Formula	Space group	System	Method	Calculated Eg^dir [eV]
NaAg2AlF6	Fm-3m	at 1.5 GPa	PBEsol+D3(BJ)	2.427